Task: estimate the r2SCAN result for trigonal Hf₂CI₂ [P3̄m1].
Answer: spectral width of the hyperbolic region 0.00 eV, C* value in CIELAB colour space 5, color coordinate L* 57, CIELAB a* -4, color coordinate b* 2 and plasma energy (minimum over polarisation directions) 0.22 eV

Q: What does r2SCAN give for tetragonal Sr₂LaMgIr [P4/mmm]?
A: The spectral width of the hyperbolic region is 0.00 eV, the C* value in CIELAB colour space is 7, the color coordinate L* is 77, the CIELAB a* is 6, the color coordinate b* is 3 and the plasma energy (minimum over polarisation directions) is 2.87 eV.

Q: What does r2SCAN give for cubic In₄SbTe₃ [Pm3̄m]?
A: The spectral width of the hyperbolic region is 0.00 eV, the C* value in CIELAB colour space is 9, the color coordinate L* is 76, the CIELAB a* is 3, the color coordinate b* is -9 and the plasma energy (minimum over polarisation directions) is 6.12 eV.

Task: estimate the r2SCAN result for orthorhombic Ti₂Ge₃Si [Pmma].
Answer: spectral width of the hyperbolic region 0.00 eV, C* value in CIELAB colour space 1, color coordinate L* 77, CIELAB a* 1, color coordinate b* -1 and plasma energy (minimum over polarisation directions) 1.89 eV